crystal & symmetry & system & functional & remark & result \\
\hline
reaction Ir(acac)3* + O* → Ir(CH3C(O)CC(CH3)O)(acac)2* + OH* on Ir(211) precovered with 5.5 O per nm² & - & 1.82 nm² cell, acac: acetylacetonate & rev-vdW-DF2 & this method missed its lab check on clean surfaces' barriers; the layer rearranges into a higher form than its reference, and a lower one may exist; the search may have missed a lower arrangement of the layer & Ea relative to separately adsorbed reactants 0.98 eV \\
wet-etch step in which aqueous F⁻ together with NH₄⁺ breaks the Si-N bond of Si(CH₃)₃-NHSiH₃ (cluster model for SiCN) & - & 3 further explicit waters, etchant at 1 mol/L, its parts already together, associative path & PBE0-D3(BJ)/SMD//B3LYP-D4 & this method missed its lab check; the change with temperature is unreliable; ωB97M-V's Si-N barriers are far below those from measured etch rates & log10 of the per-bond transition state theory rate in s⁻¹ at 80 °C with 1 M preformed etchant complex 0.2 \\
perovskite SrZrO₃ with 1 Al and 1 Nb both substituting for Zr per 8 formula units & - & lowest arrangement found, stress-free, space group P-1, pseudocubic axes a ≤ b ≤ c & r2SCAN+rVV10 & not checked against measurements & lattice parameter a 4.046 Å; b lattice parameter 4.047 Å; lattice parameter c 4.055 Å; V per formula unit 66.40 Å^3; mean metal–anion–metal bridging angle between octahedra 160.8 deg; largest cell-angle deviation Δθ_max from 90° 0.1 deg \\
beta-Ga2O3 & C2/m & Ca on Ga's site, charge +1, spin 1, on the Ga site with 6 O at a mean 2.00 Å, about C1 symmetry, nucleus: O with 2 Ga at 1.88 Å and 1 Ca at 2.24 Å, 3.45 Å from the atom with the most spin & PBEsol on HSE06 geometries & - & isotropic hyperfine parameter a for ¹⁷O -23.2 MHz; ¹⁷O dipolar hyperfine coupling T (A∥ = a_iso + 2T) -34.7 MHz; oxygen-17 quadrupole coupling constant (QCC) -4.62 MHz; site spin magnetisation (Voronoi-cell integration) 0.449 electrons \\
amorphous Si2N2O with 1.7 NH2, 3.4 OH and 3.4 NH per nm² & - & S atom (in CH3O3S, which has no bond to the surface; bonded to 3 O and C; accepting an H bond from N) of reacted MeSO3H (split into CH3O3S (with no bond to the surface) and H (on N)), coverage 0.85 per nm² & PBEsol ΔSCF on r2SCAN+rVV10 geometries & its lab check passed, but had no case like this; one small patch, and a learned potential made the glass; the surface is metastable, as it has a lower form; other products may be lower & S 2p3/2 core ionization energy (relative to the vacuum level of the surface with no adsorbate, calibrated using one experimental peak) 172.18 eV \\
cluster of 5 Pt atoms on the bare RuAl(110) surface & - & lowest form found, unreacted with the surface & DFT (PBEsol) & the same calculation in r2SCAN+rVV10 missed its lab check; a larger cell may hold a lower, longer shape & cluster binding energy per atom vs. separated adatoms on the surface (positive = bound) 0.26 eV; energy required to detach a single atom from the cluster onto the bare surface as an isolated adatom 0.48 eV; energy per atom above the bulk-metal reference 0.07 eV; fragmentation energy into adsorbed clusters of 3 and 2 atoms 0.50 eV \\
non-crystalline In–Ga–Zn oxide with [In]:[Ga]:[Zn] = 1:3:2 & - & O atom (bonded to 1 In, 1 Ga and 1 Zn; 2.47 Å from the defect) at interstitial H (charge -1; as H on metal; nearest metals In at 1.8 Å, In at 2.3 Å, Ga at 2.4 Å, Ga at 2.7 Å and Ga at 3.1 Å) & DFT (r2SCAN) & not checked against measurements; a learned potential made the glass; usually not the lowest form at this charge; includes a lasting rearrangement of the glass; without the cell's charged background, about 0.2 eV higher per unit of positive charge; with the core hole its sign may differ & O 1s binding energy shift in the initial-state approximation, relative to the O mean in the pristine film -0.33 eV; initial-state O 1s core-level binding energy shift relative to the same atom in the defect-free structure -0.35 eV \\
a-InGaO (In:Ga = 2:1) & - & In atom (bonded to 5 O and 1 H; to 5 O without the defect; 1.88 Å from the defect) at interstitial H (charge -1; as H on metal; nearest metals Ga at 1.8 Å, In at 1.9 Å, Ga at 2.5 Å, Ga at 2.9 Å and Ga at 3.1 Å) & LAK on r2SCAN geometries & such values missed their lab check, which had only other elements; a learned potential made the glass; usually not the lowest form at this charge & QCC C_Q for In-115 287 MHz \\
bare AlN (10-10) substrate & - & surface Al atom (bonded to 3 N, and to Cl of the adsorbate; 0.1 Å below the adsorbate-free surface's top heavy atom; one of 3 alike) beside reacted Si2Cl6 (split into Cl4Si2 (on Al and N) and 2 × Cl (on Al)), coverage 1.08 per nm² & r2SCAN ΔSCF on r2SCAN+rVV10 geometries & its lab check passed, but had no case like this; its calibration, in a metal, may not carry over; other products may be lower & Al 2p3/2 core ionization energy (relative to the vacuum level of the surface with no adsorbate, calibrated using one experimental peak) 78.11 eV \\
nickel substituting for Al at the (211) twin boundary in θ-CuAl₂ & - & 2.71 solute atoms per nm² & LAK + Landauer transport & the same calculation in r2SCAN missed its lab check on pure metals' clean boundaries; may include another fault beside the boundary; may not be converged & solute contribution to the specific grain boundary resistance 0.151 fΩ m²; specific resistance 1.10 fΩ m²; electron reflection coefficient R (mean) 50.6 %; Landauer conductance per unit cross-sectional area 0.4605 ×10¹⁵ S/m² \\
oxygen vacancy near the HfO₂/Ge(001) interface & - & 3.5 Å into the amorphous HfO2 from interface 2, the lower (001) face of Ge against HfO2, at a site bonded to 3 Hf, Fermi level at the VBM of Ge, against O2 molecules & DFT (r2SCAN) & one site in one model; a lower structure may be missing; not checked against measurements & formation energy (q = +2) 2.90 eV \\
hexagonal GaN & - & Ru dopant on a Ga site (Ru_Ga), charge +2, spin 1/2, about Cs symmetry, nucleus: Ru with 4 N at 1.88 to 1.93 Å, part of the defect and with the most spin & r2SCAN on HSE06 geometries & not checked against measurements & ¹⁰¹Ru quadrupole coupling constant CQ 158 MHz \\
amorphous Ga-Zn oxide (Ga:Zn = 2:1) & - & Ga atom (bonded to 4 O; 3.71 Å from the defect) at interstitial H (charge -1; as H on metal; nearest metals Ga at 1.6 Å, Zn at 2.1 Å, Zn at 2.8 Å, Ga at 2.9 Å and Zn at 3.5 Å) & LAK on r2SCAN geometries & such values missed their lab check; a learned potential made the glass; usually not the lowest form at this charge; includes a lasting rearrangement of the glass & C_Q(⁷¹Ga) 19.4 MHz \\
reaction Ru(C6H6)(chd)* → Ru(cyclo[CH2CHCHCHCHCH])(C6H6)* + H* on Ru(10-15) precovered with 5.9 CO per nm² & - & 1.69 nm² cell, chd: 1,3-cyclohexadiene & harmonic transition-state theory on rev-vdW-DF2 & this method missed its lab check on clean surfaces' barriers; any barrier to entering the layer is left out; may be too fast, as any rise to the separated fragments isn't counted & log10 of the reactive sticking probability at 300 °C, assuming no blocking by the layer 0.0 \\
N diffusion along the Σ11 (113)[1-10] symmetric tilt grain boundary in fcc Ag & - & - & RPBE & the same calculation in r2SCAN missed its lab check & energy of substitutional N relative to the lowest-energy N configuration there 0.49 eV; relative energy of interstitial N, referenced to the most stable N state there 0.00 eV \\
non-crystalline In–Ga–Zn oxide with [In]:[Ga]:[Zn] = 5:1:3 & - & In atom (with a share of the trapped electrons; neighbours O at 2.08, 2.25 and 2.37 Å; nearest metal Zn at 2.81 Å; 2.73 Å from the defect) at interstitial H (charge -1; as a hydroxyl; nearest metals In at 2.3 Å, Zn at 2.5 Å, In at 2.5 Å, In at 2.7 Å and Zn at 3.0 Å) & DFT (r2SCAN) & such values missed their lab check, which had only other elements; a learned potential made the glass; metals trap two of the electrons, and in HSE06 such forms are almost never as stable as charge +1; includes a lasting rearrangement of the glass & QCC C_Q for In-115 -370 MHz; electric field gradient asymmetry parameter 0.43 \\